First-principles data

Crystal  System  Theory  Remark  Result
Ir(111) with one fcc-bound O atom per four top-layer Ir atoms (2×2 periodicity)  Cl atom (bonded to 3 Ir of the surface) of reacted MoOCl4 (split into Cl3MoO (on Ir and O) and Cl (on Ir)), adsorbed at a surface density of 0.98 × 10¹⁴ per cm²  r²SCAN ΔSCF on r²SCAN+rVV10 geometries  its lab check passed, but had no case like this; other products may be lower  Cl 2p3/2 binding energy (referenced to the Fermi level, calibrated to one measured line) 198.50 eV
fluorinated wurtzite ZnO(10-10), with 11.9 F per nm²  Cl atom (bonded to 2 Zn of the surface) of reacted SiHCl3 (split into Cl2HSi (on O) and Cl (on Zn)), coverage 0.75 per nm²  PBEsol ΔSCF on r²SCAN+rVV10 geometries  its lab check passed, but had no case like this; the surface is metastable, as it has a lower form; other products may be lower  E$_{B}$(Cl 2p3/2) (adsorbate-free surface E$_{vac}$ = 0, calibrated to one experimental line) 205.57 eV
hydroxylated monoclinic ZrO2(-111), with 4.5 bridging OH per nm²  Cl atom (in C10H10ClHf; bonded to Hf; accepting an H bond from O) of reacted HfCp2Cl2 (split into C10H10ClHf (on O) and Cl (on Zr)), coverage 0.75 per nm²  r²SCAN ΔSCF on r²SCAN+rVV10 geometries  its lab check passed, but had no case like this; other products may be lower  E$_{B}$(Cl 2p3/2) (adsorbate-free surface E$_{vac}$ = 0, calibrated to one experimental line) 203.72 eV
hydroxylated hexagonal La2O3(0001), with 10.0 OH per nm²  Cl atom (in Cl3Zr; bonded to Zr, and to La of the surface; accepting 2 H bonds from O; one of 2 alike) of the adsorbed product of the step O-H* + ZrCl4 → O-ZrCl3* + HCl, coverage 0.83 per nm²  HSE06 ΔSCF on r²SCAN+rVV10 geometries  its lab check passed, but had no case like this; one of several forms of this termination; the surface is metastable, as it has a lower form; the product may have lower forms; a little less sure, as it converged slowly  E$_{B}$(Cl 2p3/2) (adsorbate-free surface E$_{vac}$ = 0, calibrated to one experimental line) 202.27 eV
pristine silver (111) substrate  Cl atom (in Cl4Mo; bonded to Mo, and to Ag of the surface; one of 3 alike) of the adsorbed product of the step MoCl5 → MoCl4* + Cl*, adsorbed at a surface density of 0.87 × 10¹⁴ per cm²  PBEsol ΔSCF on r²SCAN+rVV10 geometries  its lab check passed, but had no case like this; may be in another magnetic state; the product may have lower forms  Cl 2p3/2 binding energy (referenced to the Fermi level, calibrated to one measured line) 197.32 eV
adsorbate-free β-Si$_{3}$N$_{4}$(10$\bar{1}$0)  Cl atom (bonded to Si) of intact adsorbed SiH2Cl2, adsorbed at a surface density of 0.76 × 10¹⁴ per cm²  r²SCAN ΔSCF on r²SCAN+rVV10 geometries  its lab check passed, but had no case like this; at best metastable, as a reacted form is lower  E$_{B}$(Cl 2p3/2) (adsorbate-free surface E$_{vac}$ = 0, calibrated to one experimental line) 206.30 eV
hydroxylated α-Al$_{2}$O$_{3}$(0001) (5.1 terminal OH/nm², 5.1 bridging OH/nm²)  Cl atom (bonded to Hf; one of 2 alike) of intact adsorbed HfCl4, adsorbed at a surface density of 0.73 × 10¹⁴ per cm²  PBEsol ΔSCF on r²SCAN+rVV10 geometries  its lab check passed, but had no case like this; a bond of the surface opens  E$_{B}$(Cl 2p3/2) (adsorbate-free surface E$_{vac}$ = 0, calibrated to one experimental line) 204.56 eV
(111) facet of MgO, hydroxylated to 13.1 bridging OH per nm²  Cl atom (no bond to the surface; accepting 3 H bonds from O; one of 2 alike) of reacted SiH2Cl2 (split into SiH2 (on O) and 2 × Cl (with no bond to the surface)), adsorbed at a surface density of 1.09 × 10¹⁴ per cm²  HSE06 ΔSCF on r²SCAN+rVV10 geometries  its lab check passed, but had no case like this; other products may be lower  E$_{B}$(Cl 2p3/2) (adsorbate-free surface E$_{vac}$ = 0, calibrated to one experimental line) 200.03 eV